DFT results

* Pt2Cu3 (space group C2/m, no. 12), point defect B_i^{0}, 30-site supercell: HSEsol density of states within about 0.4 eV of the Fermi level 0.322 states/eV per atom